Calculated properties

## clean Ru(0001) surface, surface Ru atom (bonded to H and 9 Ru; level with the adsorbate-free surface's top heavy atom; one of 4 alike) beside reacted Si2H6 (split into H2Si2 (on Ru) and 4 × H (on Ru)), surface coverage 0.99 nm⁻²
PBEsol ΔSCF on r²SCAN+rVV10 geometries results
remark: its lab check passed, but had no case like this; other products may be lower
Ru 3d5/2 BE (vs. E$_{F}$, one-point calibration to experiment): 279.70 eV
E$_{B}$(Ru 3d5/2) − E$_{B}$(substrate Ru 3d5/2): -0.29 eV